Simulation summary

A neutral palladium-on-silicon antisite defect (Pd_Si) (next to 4 Pd and 5 Pt) in Pd1 Pt1 Si1 [Amm2, No. 38] (36-atom cell) was studied in GGA-PBEsol, where its DOS near E_F (about ±0.4 eV) equals 0.338 states/eV per atom.